DFT results

crystal; space group; theory; bulk modulus [GPa]
FeNi5Te6; R-3, rhombohedral; DFT (PBEsol); 114
In5GaAs2Sb4; P3m1, trigonal; PET-OMat-S (machine-learned potential); 40
B2PN; R3m, rhombohedral; DFT (PBEsol); 222
Tl2At3; I4_1/amd, tetragonal; DFT (PBEsol); 22